DFT results

Task: estimate the rVV10 result for As2GeSnTe4Ti4 [I-42m, tetragonal] (pressurized to 6 GPa).
Answer: softest optical mode frequency at q = 0 (negative if unstable) 66.78 cm^-1

Q: What does MGGAC give for B3N2P [I-4m2, tetragonal] (remark: doubtful)?
A: The harmonic average of the effective mass of holes over crystal directions is 0.303 m0.